{"formula": "bare cubic TaN(100), distorted versus amorphous Si3N4 with 4.3 NH2 and 4.3 NH per nm²", "case": "initial uptake of bis(acetylacetonato)dioxomolybdenum with no inhibitor, p_precursor = 10 Pa", "xc": "transition-state theory on optB88-vdW//r²SCAN+rVV10 (no better than guessing on published processes)", "remark": "r2SCAN+rVV10 missed its lab check on sticking probabilities; first steps on ideal surfaces, not a film's selectivity; one patch of a glass that a learned potential made; the slab has a lower form; this approach missed its lab check on selectivity; uptake on Si3N4 may be too low; uptake on TaN(100) may be too high", "orders of magnitude in uptake-rate ratio, TaN(100) over Si3N4, at 150 °C": 0.1, "orders of magnitude in uptake-rate ratio, TaN(100) over Si3N4, at 250 °C": 0.8, "orders of magnitude in uptake-rate ratio, TaN(100) over Si3N4, at 350 °C": 1.7}